Formula	Space group	System	Functional	Enthalpy of dissolution per Cu atom [eV]	Cu solution enthalpy at saturation [eV]	Cu-induced volume change per dopant atom [Å^3]	Solution enthalpy difference (at saturation minus from the element) [eV]
V3C2	Cmcm	dilute Cu solute	DFT (PBEsol)	1.59	1.59	8.4	0.00